Computed values

MS1 run on monoclinic Ag2TeS3 (Cc) finished: hole eff. mass (directional harmonic avg.) = 1.762 m0
GGA-PBEsol run on K2SrZn2Se3S (Cm) finished: hole eff. mass (directional harmonic avg.) = 0.699 m0